Calculated properties

Task: estimate the r²SCAN on HSE06 geometries result for a B_Si-Coᵢ pair in elemental silicon (Si) (charge 0, spin 1, about C3v symmetry, nucleus: Si with 4 Si at 2.35 to 2.37 Å, 4.4 Å from the atom with the most spin, mean of 6 alike).
Answer: Voronoi atomic spin population ρ 0.008 electrons

Q: What does DD-PBE0 on HSE06 geometries give for Si_C in 4H-carborundum in P6₃mc (4H polytype, charge +1, spin 1/2, on the quasi-cubic site of C, about C1 symmetry, nucleus: Si with 4 C at 1.88 to 1.90 Å, 4.78 Å from the atom with the most spin)?
A: The Voronoi atomic spin population ρ is 0.014 electrons.